Simulation summary

At the ωB97M-V//r2SCAN+rVV10 level, HCl bound to hydroxylated α-Al2O3(0001), areal density of bridging OH 15.3/nm² (coverage 0.73 per nm², reacted: split into Cl (unbound) and H (on O), 1 Cl-H bond opened) (remark: not checked against measurements; other products may be lower) shows a ΔE_ads, reactive, from the gas phase (exothermic < 0) of -0.92 eV.
At the rev-vdW-DF2//r2SCAN+rVV10 level, SiCl4 adsorbed on the hydroxylated bixbyite Y2O3 (111) surface (3.1 bridging OH nm⁻²) (coverage 0.52 per nm², reacted: split into SiCl3 (on O and Y) and Cl (on Y), 1 Si-Cl bond opened) (remark: not checked against measurements; other products may be lower) shows a ΔE_ads, reactive, from the gas phase (exothermic < 0) of -3.70 eV.